Computed values

Ba2MnP2O8 (space group #12), +0.8% biaxial strain in the (001) plane | GGA-PBEsol | computed band-gap energy 0.7 eV
Hf4CrC2Te (space group #187) | rMS-RPBEl (remark: doubtful) | cell volume per atom 17 Å3/atom
fcc Fe (space group Fm-3m), -1.5% uniaxial strain along [110] | AM05 | near-Fermi-level density of states (DOS, window half-width ≈ 0.2 eV) 1.123 states/eV per atom | ⟨vF⟩ 3.326 10⁵ m/s | spin polarisation of the electronic states near the Fermi level -0.74 % | largest atomic spin magnetic moment 2.330 Bohr magnetons | E(ε) − E(0) -35.20 meV per atom | σ (uniaxial, tension positive) 11.30 GPa [observed: unstrained Fe (fcc, Fm-3m): ordered moment 0.7 μB (for Fe, metastable fcc phase)]
CsPdC2N2Br (space group I4/mmm) | r2SCAN0 | computed minimum vertical band gap 3.940 eV
Y6ScGaN8 (space group #10) | HSE | mean Ga-site bond distance (CN = 6) 2.307 Å
CrPd2Au6 (space group #12) | r²SCAN | net magnetic moment μ 0.5 μB per atom
ReWCr10 (space group P-1), +2% biaxial strain in the (001) plane | HSEsol | near-Fermi-level density of states (DOS, window half-width ≈ 0.4 eV) 0.495 states/eV per atom | E(ε) − E(0) 16.84 meV per atom | mean in-plane stress (negative in compression) 11.20 GPa
SnMo3Se3Te5 (space group #156) | LDA | near-Fermi-level density of states (DOS, window half-width ≈ 0.4 eV) 0.253 states/eV per atom